Calculated properties

## trigonal HfSeTe (P3m1)
HSE06+D3(BJ) results
calculated VBM–CBM gap: 0.00 eV